DFT results

Mg8Ag21Be3 [R3m]; DFT-r2SCAN; net spin moment: 0.00 μB per atom
YSc₃C₃ [R3c]; DFT-r2SCAN; net spin moment: 0.00 μB per atom